Simulation summary

Calculations on cubic perovskite CsAuCl3 (cell and coordinates from the r²SCAN meta-GGA) with DFT (PBEsol) (remark: without dispersion, so weakly bound layers or chains may lie too far apart) yield a product ρλ of resistivity and mean free path (constant mean free path) of 30.4 ×10⁻¹⁶ Ω m².

With HISS + one-dimensional multiphonon theory with HSE06 coupling, we obtain for Be on Al's site next to a vacancy of Al in wurtzite AlN in P63mc (net spin 0 μB at charge 0 and 1 μB at charge -1) (remark: the spin is unsure; may be a broken-symmetry spin state; other routes probably dominate; such values missed their lab check badly, and real capture can be far faster) a direct multiphonon capture cross-section at 300 K (hole capture at charge -1) of 4.8e-17 cm².

With r2SCAN+rVV10, we obtain for Mo(CO)6 adsorbed on a full inhibitor layer of pyridine (bound by pyridine → C5H4N* + ½ H2; 4.6 per nm²), less one molecule per cell, on Mo(110) (clean surface) (A = 1.54 nm² per cell) (remark: it binds more strongly between the inhibitors) a shortest distance from the molecule's O to an inhibitor's H of 2.36 Å, a height of the precursor's Mo above the undisturbed layer's top heavy atom of 2.8 Å and a net Bader charge of the adsorbed molecule of -0.09 e.

With r2SCAN meta-GGA, we obtain for interstitial Cu in zinc-blende SiGe in F-43m (an ordered alloy, in its lowest form at each charge) (remark: not checked against measurements) a relaxation volume (charge 0) of 6.9 Å³, a slope of the formation energy with tensile biaxial strain in the (001) plane (charge 0) of -47 meV/% and a slope of the formation energy with tensile strain under uniaxial stress along [110] (charge 0) of -23 meV/%.

With r2SCAN-D4//ωB97X-D3(BJ), we obtain for the gas-phase ion-pair formation e⁻ + OsO → Os⁺ + O⁻ + e⁻ (remark: not checked against measurements; a ground state's spin is unsure; lacks the spin-orbit correction) a thermochemical threshold energy at 0 K of 12.31 eV.

With rev-vdW-DF2 on r2SCAN+rVV10 geometries, we obtain for one Ni atom on free-standing pristine monolayer 1T-ZrS2 (remark: the same calculation in r2SCAN+rVV10 missed its lab check) a binding energy (at its deepest site, against the free atom, positive if bound) of 4.71 eV and an energy relative to the free atom (at the transition state for passing through) of -2.41 eV.

Calculations on a Mo_i center in monoclinic HfO2 (charge +3, spin 1/2, about C1 symmetry, nucleus: Mo with 7 O at 2.03 to 2.29 Å and 1 Hf at 2.50 Å, part of the defect and with the most spin) with r2SCAN on HSE06 geometries yield a net spin on the atom (in its Voronoi cell) of 0.682 electrons.

With PBE0-D3(BJ)/SMD//B3LYP-D4, we obtain for the aqueous cleavage of the Si-C bond of SiF-CH2 at a corner of the cage Si4(CH2)6, whose other corners bear H (a cluster model of SiC) by F⁻ (3 additional explicit water molecules, 1 M etchant, associative mechanism) (remark: this method missed its lab check) a Gibbs energy barrier at 25 °C (largest rise from the reactants or any minimum reached first) of 169.3 kJ/mol and a log10 of the Eyring rate per bond in s⁻¹ (25 °C, 1 mol/L of etchant) of -16.9.

With HISS, we obtain for C on Ge's site next to a vacancy of Ge in diamond-cubic Ge in Fd-3m (net spin 0 μB at charge 0 and 1 μB at charge -1) (remark: the spin is unsure; may be a broken-symmetry spin state) a mass-weighted displacement ΔQ between the charge states (0/-1) of 3.62 amu^½ Å and a largest displacement of an atom between the charge states (0/-1) of 0.32 Å.

Calculations on interstitial O in a-InGaZnO4 at a reduced density of 5.24 g/cm³ (at a site where it rests at charge 0 as a peroxide ion, with O bonded to Ga at 1.91 Å, Ga at 1.95 Å, and O bonded to In at 2.17 Å) with HSE06 (relaxed in HSE06) (remark: a learned potential made the glass; not checked against measurements, and a related check on crystals missed; the RPA puts such levels lower in energy; one site in one model) yield a transition level below conduction band (0/-2) of 1.01 eV.

With transition-state theory on RPBE//r2SCAN+rVV10, we obtain for the reaction H* + H* → H2(g) (recombinative desorption) at neighbouring atoms of two dimers in one row (Si-H and Si-H) on H-covered Si(001)-2×1, calculated in a cell of four dimers (A = 1.18 nm² per surface cell) (remark: r2SCAN+rVV10 missed its lab check on barriers) a log10 of the rate constant of crossing the barrier in s⁻¹ (400 °C) of -1.6, a log10 of the rate constant of crossing the barrier in s⁻¹ (600 °C) of 2.0, a log10 of the rate constant of crossing the barrier in s⁻¹ (800 °C) of 4.3 and a log10 of the rate constant of crossing the barrier in s⁻¹ (1000 °C) of 5.9.

Calculations on the reaction O(surface) + F2(g) → 2 F(surface) + 1/2 O2(g) on initially bare (110)-oriented rutile TiO2 after replacement of 2.6 × 10¹⁴ O atoms/cm² with 2 F per atom removed (surface area of 1.15 nm² per cell) with rev-vdW-DF2//r2SCAN+rVV10 (remark: not checked against measurements; sensitive to the slab's thickness) yield a mean reaction energy (from zero up to this coverage) of -4.61 eV.

With r2SCAN meta-GGA, we obtain for N-segregated Cu(111)/Ru(0001) coincidence interface (lowest-energy interstitial site, 1 solute atom per 0.72 nm², 13:12 surface-cell match, 16.1° rotation, Ru strains of -2.7% and -2.7%) (remark: not checked against measurements; an idealized interface, with no sites tried inside the Ru) a segregation energy from an interstitial site in bulk Cu (negative if bound) of -1.72 eV.

Calculations on an O atom (neighbours In at 2.06 Å (which has 6 O), In at 2.08 Å (6 O), In at 2.11 Å (6 O)) in amorphous 4:1:1 indium-gallium-zinc oxide (undefected host, quenched structure no. 3, broadening width 1 eV, energies corrected to reproduce the experimental peak in ZnO) with LAK with a full core hole on r2SCAN geometries (remark: not checked against measurements; a learned potential made the glass) yield a peak cross-section of the O K-edge absorption (1st of 2 peaks) of 0.71 Mb and a peak cross-section of the O K-edge absorption (2nd of 2 peaks) of 0.85 Mb.

With rev-vdW-DF2, we obtain for CH3NCHCH on Co/Si-terminated CoSi(100) a shortest bond from adsorbate C to surface Si of 1.90 Å, a shortest bond from adsorbate C to surface Co of 2.07 Å, a shortest bond from adsorbate N to surface Co of 1.95 Å, a C-H bond length within the adsorbate of 1.10 Å, a C-C bond length within the adsorbate of 1.45 Å and a longest C-N bond length within the adsorbate of 1.47 Å.

Calculations on an O(Hf)2 dangling-bond defect near the a-HfO2/ML-MoS2 interface (in the amorphous HfO2, 1.2 Å away from interface 1) with HSE06+D3(BJ) (remark: one site in one model; this method missed its lab check) yield a vertical level above valence band of monolayer MoS2 (charge 0 to -1) of 1.77 eV, a relaxation energy after the vertical transition (charge 0 to -1) of 1.34 eV and a mass-weighted displacement ΔQ between the charge states (0/-1) of 7.0 amu^½ Å.

With r2SCAN with semicore states, we obtain for an O atom (bonded to 3 In and 1 Zn at 2.01 to 2.33 Å) in amorphous 3:1:2 indium-gallium-zinc oxide (quenched structure 1, no defects) (remark: such values missed their lab check; a learned potential made the glass) a quadrupole coupling C_Q of ¹⁷O of 3.88 MHz.

Calculations on an O atom (bonded to 2 In and 1 Zn; 2.90 Å from the defect) at an O vacancy holding one H (charge -1; as H on metal; the missing O was bonded to 2 In, 1 Ga and 1 Zn; nearest metals In at 1.8 Å, In at 1.9 Å, In at 2.7 Å, In at 3.3 Å and Ga at 3.6 Å) in amorphous 5:1:3 indium-gallium-zinc oxide with HSE06 on r2SCAN geometries (remark: such values missed their lab check; a learned potential made the glass; it may ionize in a larger cell; metals trap two of the electrons, and in HSE06 such forms are almost never as stable as charge +1) yield a quadrupole coupling C_Q of ¹⁷O of 3.60 MHz.

With r2SCAN on HSE06 geometries, we obtain for Al_Si-O_i in 4H-SiC (4H polytype, charge 0, spin 1/2, on the quasi-cubic site of Si, about Cs symmetry, nucleus: C with 3 Si at 1.86 to 1.88 Å and 1 Al at 1.97 Å, 3.07 Å from the atom with the most spin) (remark: in a test radical the isotropic part was over 25% off the all-electron value) an isotropic ¹³C hyperfine coupling a of 34.5 MHz and an axial ¹³C hyperfine coupling b (A∥ = a + 2b) of 5.59 MHz.

Calculations on Hf(NO3)4 adsorbed on a full inhibitor layer of acetic acid (bound by AcOH + OH* → C2H3O2* + H2O; 3.4 per nm²), less one molecule per cell, on amorphous SiO2 with 4.1 OH per nm² (1.45 nm² cell) with transition-state theory on r2SCAN+rVV10 (remark: not checked against measurements; one patch of a glass that a learned potential made; the slab has a lower form; with estimated vibrations) yield a Arrhenius activation energy of molecular desorption (250 °C) of 1.46 eV, a log10 of the prefactor of molecular desorption in s⁻¹ (250 °C) of 19.9, a log10 of the rate constant of molecular desorption in s⁻¹ (150 °C) of 2.4, a log10 of the rate constant of molecular desorption in s⁻¹ (250 °C) of 5.7 and a log10 of the rate constant of molecular desorption in s⁻¹ (350 °C) of 8.0.

Calculations on the reaction [C6H6N]* + Ru(tmm)(CO)3 → [C6H6N]Ru(tmm)(CO)2* + CO (Ru(tmm)(CO)3 = tricarbonyl(trimethylenemethane)ruthenium) at a full inhibitor layer of aniline (bound by aniline + OH* → C6H6N* + H2O; 2.3 per nm²), less one molecule per cell, on monoclinic ZrO2(-111), hydroxylated (4.5 bridging OH per nm²) (1.33 nm² supercell, gas pressure 10 Pa) with transition-state theory on optB88-vdW//r2SCAN+rVV10 (remark: not checked against measurements; an unconfirmed saddle; with estimated vibrations) yield a log10 of the rate constant of the reaction from the adsorbed state in s⁻¹ (250 °C) of -6.2.

Calculations on the reaction Ru(tmm)(CO)3 → Ru(tmm)(CO)2* + CO (Ru(tmm)(CO)3 = tricarbonyl(trimethylenemethane)ruthenium) at a full inhibitor layer of butanoic acid (bound by nPrCOOH + NH2* → C4H7O2* + NH3; 4.3 per nm²), less one molecule per cell, on amorphous Si3N4 surface with 4.3 NH2 nm⁻² and 4.3 NH nm⁻² (1.16 nm² supercell, gas pressure 10 Pa) with transition-state theory on rev-vdW-DF2//r2SCAN+rVV10 (remark: not checked against measurements; its edge-sharing tetrahedra may be unusually reactive; one patch of a glass that a learned potential made; the slab has a lower form; with estimated vibrations) yield a log10 of the net rate per site in s⁻¹, ignoring competing reactions (150 °C) of -21.5, a log10 of the net rate per site in s⁻¹, ignoring competing reactions (250 °C) of -17.4 and a log10 of the net rate per site in s⁻¹, ignoring competing reactions (350 °C) of -14.6.

Calculations on the gas-phase reaction Ge(NMe2)4 → GeH(NMe2)3 + MeN=CH2 with CCSD(T)//PBE0-D3(BJ) (remark: not checked against measurements) yield a reaction enthalpy at 298 K of 114.4 kJ/mol.

Calculations on Si2H6(ads) → SiH3SiH2(ads) + H(ads) on CoSi2(111) (Si termination, Si precoverage 16.1 nm⁻²) (in-plane cell area 1.12 nm²) with RPBE//rev-vdW-DF2 (remark: not checked against measurements) yield a reaction energy (each species adsorbed separately) of -0.88 eV.

With ωB97M-V/SMD//B3LYP-D4, we obtain for the first intermediate in the aqueous cleavage of the Ge-H bond of GeF3-H by HF2⁻ (3 further explicit waters, etchant at 1 mol/L, associative path; at this point: adduct) a Ge-H Wiberg bond order (bond to the leaving group) of 0.88, an intrinsic atomic orbital charge on the central Ge of 1.64 e and an intrinsic atomic orbital charge on the leaving H of -0.10 e.

Calculations on the reaction [C6H5N]H* + Ta(NMe2)5 → [C6H5N]Ta(NMe2)4* + HNMe2 (Ta(NMe2)5 = pentakis(dimethylamido)tantalum) at a full inhibitor layer of aniline (bound by aniline → C6H6N* + ½ H2; 1.9 per nm²) on bare Ru(0001) (1.57 nm² cell) with rev-vdW-DF2//r2SCAN+rVV10 (remark: not checked against measurements) yield a transition-state energy (relative to the separated reactants) of 0.28 eV, an activation barrier (from the adsorbed state) of 1.19 eV, a reaction energy (from the separated reactants to the adsorbed products) of -0.33 eV and a reaction energy (from the separated reactants to the separated products) of -0.22 eV.

With RPBE, we obtain for S substituting for W at the coincidence interface of tetragonal WSi2(110) with Ti-terminated TiN(111) (one solute atom per 0.71 nm², matched at 4:9 surface cells, rotated by 0.2°, TiN strained by 1.2% and 0.4%) (remark: the same calculation in r2SCAN missed its lab check; an idealized interface, with no sites tried inside the TiN; the conductor would break within itself first) a Rice-Wang change in the work of separation per solute atom (negative if embrittling) (solute on the WSi2 fracture surface) of -3.10 eV.

Calculations on the aqueous cleavage of the Hf-O bond of HfF3-OSi(OH)3 (a cluster model of a silicate of Hf) by acid hydrolysis with H3O⁺ (3 further explicit waters, etchant at 1 mol/L, hydrolysis) with LC-ωPBE-D3(BJ)/SMD//B3LYP-D4 (remark: this method missed its lab check; the metal has fewer neighbors than in many solids, so may react far more easily than its film; the metal may hold too few waters; ωB97M-V's barriers on metals are below measured ones; forms with a further bridge, which can be much lower, were left out) yield a Gibbs energy barrier at 25 °C (largest rise from the reactants or any minimum reached first) of 31.1 kJ/mol and a log10 of the Eyring rate per bond in s⁻¹ (25 °C, 1 mol/L of etchant) of 7.3.

With scalar-relativistic r2SCAN, we obtain for a free pair of neutral barium atoms (lowest-energy electronic state found) an energy of the next electron configuration found above the lowest (1.8 Å apart) of 0.22 eV, an energy of the next electron configuration found above the lowest (2 Å apart) of 0.16 eV, an energy of the next electron configuration found above the lowest (2.2 Å apart) of 0.46 eV, an energy of the next electron configuration found above the lowest (2.4 Å apart) of 0.42 eV, an energy of the next electron configuration found above the lowest (2.6 Å apart) of 0.44 eV and an energy of the next electron configuration found above the lowest (2.8 Å apart) of 0.32 eV.

Calculations on gaseous MeCp⁻ (anion of: methylcyclopentadienyl radical) with ωB97M-V//ωB97X-D3(BJ) yield a ground-state spin multiplicity of 1.

Calculations on an In atom (bonded to 5 O; to 6 O without the defect; 2.50 Å from the defect) at an O vacancy holding one H (charge +1; as H on metal; the missing O was bonded to 2 In, 1 Ga and 1 Zn; nearest metals Ga at 1.8 Å, In at 2.1 Å, Zn at 2.5 Å, In at 2.5 Å and In at 3.6 Å) in amorphous 2:3:1 indium-gallium-zinc oxide with LAK on r2SCAN geometries (remark: such values missed their lab check, which had only other elements; a learned potential made the glass) yield a quadrupole coupling C_Q of ¹¹⁵In of -288 MHz.

Calculations on one Sc atom on a free-standing 1H-WS2 monolayer with an S tetravacancy, two adjacent sites vacant in both the top and bottom faces with HSE06+rVV10 on r2SCAN+rVV10 geometries (remark: not checked against measurements) yield a barrier to pass through the sheet from where it lands of 3.12 eV.